Calculated properties

Within PET-MAD-S 1.6 (machine-learned potential), ZnIn2SnN4 (space group Pm, monoclinic) is found to have a bulk modulus of 139 GPa.
Within DFT (PBEsol), TiPd3Au2 (space group Cmmm, orthorhombic) is found to have a bulk modulus of 193 GPa.
Within DFT (PBEsol), FrMnSb (space group P4/nmm, tetragonal) is found to have a bulk modulus of 15 GPa.
Within HSE06 hybrid DFT, Ti2WP2 (space group P4/mbm, tetragonal) is found to have a bulk modulus of 202 GPa.
Zr4HfMoN6 (space group C2/m, monoclinic) was studied in DFT (PBEsol), where its bulk modulus equals 171 GPa.
Ag3BiSe4 (space group P-43m, cubic) was studied in DFT (PBEsol), where its bulk modulus equals 55 GPa.
Within PET-OMAD-S (machine-learned potential), ordered Hf0.25Zr0.75P (space group P-3m1, trigonal) (P-3m1 order with 20% unlike pairs) is found to have a bulk modulus of 139 GPa.
Within r2SCAN meta-GGA, ZrAg3S4 (space group P-43m, cubic) is found to have a bulk modulus of 25 GPa.
Sr2CaO2I2 (space group C2/m) was studied in DFT (PBEsol), where its bulk modulus equals 32 GPa.
Within DFT (PBEsol), MnCo7 (space group P-6m2, hexagonal) (remark: doubtful) is found to have a bulk modulus of 227 GPa.
Fe2PtAl3 (space group P4/mmm) was studied in PET-OMat-S (machine-learned potential), where its bulk modulus equals 175 GPa.
Within PET-MAD-S 1.6 (machine-learned potential), Lu3O4At (space group P4/mmm, tetragonal) is found to have a bulk modulus of 68 GPa.